CaY2Al9 intermetallic (R-3m) was studied in r2SCAN meta-GGA, where its average volume of calcium atoms by Bader partitioning equals 14.8 Å³, its average volume of yttrium atoms by Bader partitioning equals 17.3 Å³ and its average volume of aluminum atoms by Bader partitioning equals 20.9 Å³. BaMgB12 (barium magnesium boride) (Fm-3m) was studied in r2SCAN meta-GGA, where its average volume of barium atoms by Bader partitioning equals 21.1 Å³, its average volume of magnesium atoms by Bader partitioning equals 7.3 Å³ and its average volume of boron atoms by Bader partitioning equals 9.9 Å³. Within r2SCAN meta-GGA, Ba3Sr12Ca intermetallic (P4/mmm) is found to have an average volume of barium atoms by Bader partitioning of 51.9 Å³, an average volume of strontium atoms by Bader partitioning of 58.1 Å³ and an average volume of calcium atoms by Bader partitioning of 80.0 Å³. Na4TeO5 (P-1) was studied in r2SCAN meta-GGA, where its average volume of sodium atoms by Bader partitioning equals 8.1 Å³, its average volume of tellurium atoms by Bader partitioning equals 9.0 Å³ and its average volume of oxygen atoms by Bader partitioning equals 16.0 Å³. Ca3Ni2Pd7 intermetallic (R-3m) was studied in r2SCAN meta-GGA, where its average volume of calcium atoms by Bader partitioning equals 13.6 Å³, its average volume of nickel atoms by Bader partitioning equals 13.6 Å³ and its average volume of palladium atoms by Bader partitioning equals 20.4 Å³. Within r2SCAN meta-GGA, Sr2Ni16Ga intermetallic (R3m) is found to have an average volume of strontium atoms by Bader partitioning of 15.8 Å³, an average volume of nickel atoms by Bader partitioning of 12.7 Å³ and an average volume of gallium atoms by Bader partitioning of 12.0 Å³. MgZnO2 (I-42d) was studied in r2SCAN meta-GGA, where its average volume of magnesium atoms by Bader partitioning equals 5.0 Å³, its average volume of zinc atoms by Bader partitioning equals 10.9 Å³ and its average volume of oxygen atoms by Bader partitioning equals 15.7 Å³. C12H12ClCuN4O4S4 (P-1) was studied in r²SCAN+rVV10, where its average volume of copper atoms by Bader partitioning equals 12.8 Å³, its average volume of carbon atoms by Bader partitioning equals 9.7 Å³, its average volume of oxygen atoms by Bader partitioning equals 16.9 Å³, its average volume of nitrogen atoms by Bader partitioning equals 19.0 Å³, its average volume of hydrogen atoms by Bader partitioning equals 5.9 Å³ and its average volume of sulfur atoms by Bader partitioning equals 23.3 Å³. MnPdAs2 (manganese palladium arsenide) (Pmn21) was studied in r2SCAN meta-GGA, where its average volume of manganese atoms by Bader partitioning equals 11.5 Å³, its average volume of palladium atoms by Bader partitioning equals 16.8 Å³ and its average volume of arsenic atoms by Bader partitioning equals 20.5 Å³. Within r²SCAN+rVV10, BiAuSe (bismuth gold selenide) (P3m1) is found to have an average volume of bismuth atoms by Bader partitioning of 24.3 Å³, an average volume of gold atoms by Bader partitioning of 23.2 Å³ and an average volume of selenium atoms by Bader partitioning of 24.7 Å³. Fr4Np3Si4O17 (C2/m) was studied in r²SCAN+U, where its average volume of francium atoms by Bader partitioning equals 39.0 Å³, its average volume of neptunium atoms by Bader partitioning equals 15.9 Å³, its average volume of silicon atoms by Bader partitioning equals 2.8 Å³ and its average volume of oxygen atoms by Bader partitioning equals 16.9 Å³. La6InAl intermetallic (P4/mmm) was studied in r2SCAN meta-GGA, where its average volume of lanthanum atoms by Bader partitioning equals 29.6 Å³, its average volume of indium atoms by Bader partitioning equals 40.5 Å³ and its average volume of aluminum atoms by Bader partitioning equals 36.8 Å³. RbPuV2O8 (C2/m) was studied in r²SCAN+U, where its average volume of rubidium atoms by Bader partitioning equals 27.9 Å³, its average volume of plutonium atoms by Bader partitioning equals 14.8 Å³, its average volume of vanadium atoms by Bader partitioning equals 7.8 Å³ and its average volume of oxygen atoms by Bader partitioning equals 18.5 Å³. Fr2KAt3 (P-3m1) was studied in r²SCAN+rVV10, where its average volume of francium atoms by Bader partitioning equals 48.2 Å³, its average volume of potassium atoms by Bader partitioning equals 24.4 Å³ and its average volume of astatine atoms by Bader partitioning equals 70.0 Å³. Within r2SCAN meta-GGA, MgNi4Ag intermetallic (F-43m) is found to have an average volume of magnesium atoms by Bader partitioning of 5.4 Å³, an average volume of nickel atoms by Bader partitioning of 13.3 Å³ and an average volume of silver atoms by Bader partitioning of 17.6 Å³. Sc2MoB6 (scandium molybdenum boride) (P6/mmm) was studied in r2SCAN meta-GGA, where its average volume of scandium atoms by Bader partitioning equals 8.8 Å³, its average volume of molybdenum atoms by Bader partitioning equals 13.1 Å³ and its average volume of boron atoms by Bader partitioning equals 8.9 Å³.